First-principles data

Zr3GeO8(001) [I-42m] on a MgS(100) [Fm-3m] substrate was studied in r2SCAN+rVV10, where its work of separation equals 1.76 J/m², its shortest distance across equals 1.97 Å and its interface dipole equals 0.754 eV.

SrTiO3(100) [Pm-3m] on an AlAs(100) [F-43m] substrate, lattice match 2 was studied in r2SCAN+rVV10, where its work of separation equals 1.82 J/m², its shortest distance across equals 1.82 Å and its interface dipole equals -1.49 eV.

Within r2SCAN+rVV10, YP(100) [Fm-3m] on a ThP(100) [Fm-3m] substrate is found to have a work of separation of 2.23 J/m², a shortest distance across of 2.86 Å and a contact potential of 1.20 eV.

Within r2SCAN+rVV10, F-43m AlSb(110) on I4/mmm Ca4Bi2O(001) is found to have a work of separation of 0.414 J/m², a shortest distance across of 2.97 Å and an interface dipole of 0.962 eV.

R-3m RbSmO2(0001) on F-43m InP(100) was studied in r2SCAN+rVV10, where its work of separation equals 0.305 J/m², its shortest distance across equals 3.53 Å and its interface dipole equals -2.08 eV.

Within r2SCAN+rVV10, PbS(110) [Fm-3m] on a RbErS2(10-14) [R-3m] substrate is found to have a work of separation of 0.491 J/m², a shortest distance across of 2.87 Å and an interface dipole of 0.524 eV.

In(101) [I4/mmm] on a Ta5Ge3(101) [I4/mcm] substrate was studied in r2SCAN+rVV10, where its work of separation equals 2.39 J/m², its shortest distance across equals 2.88 Å and its contact potential equals 0.0219 eV.

Fd-3m LiZn(110) on P42/mnm TiO2(110), fit 2 was studied in r2SCAN+rVV10 (remark: this method failed a lab check: work of separation), where its work of separation equals 1.37 J/m².

Within r2SCAN+rVV10, KI(100) [Fm-3m] on a HfO2(001) [Pbca] substrate is found to have a work of separation of 0.483 J/m², a shortest distance across of 2.67 Å and an interface dipole of -1.34 eV.

Within r2SCAN+rVV10, Im-3m Ta(110) on Pm-3m Cu3Au(111), fit 4 is found to have a work of separation of 3.93 J/m², a shortest distance across of 2.59 Å and a contact potential of 0.0802 eV.

Within r2SCAN+rVV10, Fm-3m PtSn2(111) on Fm-3m Ag(111) is found to have a work of separation of 1.50 J/m², a shortest distance across of 2.68 Å and a contact potential of -0.220 eV.

Within r2SCAN+rVV10, P63/mmc Re(10-10) on R-3c GaBO3(10-14) (remark: this method failed a lab check: work of separation) is found to have a work of separation of 1.29 J/m².